Calculated properties

Compound & Space group & Case & measured & Functional & Remark & Result \\
\hline
KSrP & P-62m & - & - & r²SCAN+rVV10 & - & V/N 30 Å³/atom \\
GaY4Ge2 & No. 122 & - & - & r2SCAN & the magnetic order is undecided & largest atom-resolved magnetic moment 0.06 Bohr magnetons; saturation magnetization 0.03 T; magnitude of the spin polarization at the Fermi level 24 %; energy gain of the FM state over the most stable alternative spin configuration 3 meV per magnetic atom \\
MnKSb & No. 129 & - & - & HSE06 & - & calculated direct gap Eg^dir 1.74 eV \\
Li2CdGe & F-43m & - & - & r2SCAN & - & mass density 4.96 g cm⁻³; decomposition energy ΔEd (compound minus competing phases) 8 meV per atom; atomisation energy per atom 2.35 eV per atom \\
TiInSbO6 & No. 102 & - & - & HSE06 & - & V/N 12 Å³/atom \\
MoNbZr2C4 & No. 187 & - & - & PBEsol with the coupling to phonons & - & γ 13.42 mJ/(mol K²) \\
CdPdMg & No. 62 & - & - & r2SCAN & - & mass density 7.65 g cm⁻³; decomposition energy ΔEd (compound minus competing phases) 35 meV per atom; atomisation energy per atom 2.74 eV per atom; electronic density of states at the Fermi level N(EF) 0.23 per eV per atom \\
AuLi3N4 & No. 164 & - & - & PBE & - & mass density 5.06 g cm⁻³; decomposition energy ΔEd (compound minus competing phases) -7 meV per atom; atomisation energy per atom 3.89 eV per atom; electronic density of states at the Fermi level N(EF) 0.26 per eV per atom \\
potassium pentaselenide (K2Se5) & No. 63 & compare: mixture & - & PBEsol against the same mixture & - & energy above the competing phase assemblage at the GGA-PBEsol level -25 meV per atom \\
AuSbAs & No. 198 & - & - & r²SCAN+rVV10 & - & heat of formation 0.0 eV per atom \\
C54 titanium disilicide & No. 70 & - & - & phonons alone in PBEsol, at 300 K & - & electron mean free path at 300 K 12.5 nm \\
Be2PdIr & No. 225 & - & - & PBEsol with the coupling to phonons & - & γ 2.31 mJ/(mol K²) \\
antimony telluroiodide (SbTeI) & No. 156 & - & SbTeI (phase not stated): optical gap 1.25 eV (along c, E parallel to c) & HSE06 & - & calculated band-gap energy 1.2 eV \\
VBi2KO6 & No. 146 & - & - & r2SCAN & - & total magnetic moment per atom 0.0 μB/atom \\
YSi3 & No. 139 & - & - & r2SCAN & - & calculated band-gap energy 0.0 eV \\
BaAg2InSn & I4mm & - & - & r2SCAN & - & heat of formation -0.4 eV per atom \\
cesium hexafluoroaurate (CsAuF6) & No. 148 & - & - & r²SCAN+rVV10 & - & total magnetic moment per atom 0.0 μB/atom \\
lithium zinc vanadate (LiZnVO4) & No. 46 & - & - & HSE06 & - & calculated band-gap energy 3.5 eV \\
SnBaNa2S4 & No. 121 & - & - & r2SCAN & - & electron effective mass in the lightest direction 0.48 m_0; m*e along the heaviest axis 0.52 m_0; DOS effective mass of electrons mde 0.46 m_0; energy of the next band above the CBM at the same k-point, relative to the CBM 0.97 eV; minimum interband spacing to the next-higher band over near-edge electron states 0.91 eV; hole effective mass in the lightest direction 1.22 m_0 \\
AgYCaS3 & No. 160 & - & - & r2SCAN & - & heat of formation -1.8 eV per atom \\
CaSnO3 & Cmcm & - & - & HSE06 & - & calculated direct gap Eg^dir 4.33 eV \\
NiLi2H4 & No. 139 & - & - & PBEsol & - & phonon-limited resistivity along the most conductive direction at 300 K 6.72 uOhm cm; ratio of the resistivity along the least conductive direction to that along the most conductive 2.14; phonon contribution to the electrical resistivity at 77 K (Ziman formula) 0.43 uOhm cm; temperature coefficient of resistivity (TCR) due to electron-phonon scattering at 300 K 0.59 % per K; τ_Drude(300 K) 25.9 fs; PBEsol plasma energy 4.81 eV \\
YLu2S4 & No. 12 & wavelength: 633, thickness: 10 & - & PBEsol, from the optical spectrum & - & ħω_p (Drude) 3.53 eV \\
Na5BiO5 & C2/m & - & - & r2SCAN & - & largest principal effective mass of holes 18.86 m_0; vertical energy spacing from the valence band edge to the next band below 0.11 eV; minimum interband spacing to the next-higher band over near-edge electron states 2.79 eV; minimum splitting between the top two valence bands near the VBM 0.00 eV; abs(Ec↑ − Ec↓) 0.00 eV; magnitude of the exchange splitting of the valence band edge 0.00 eV \\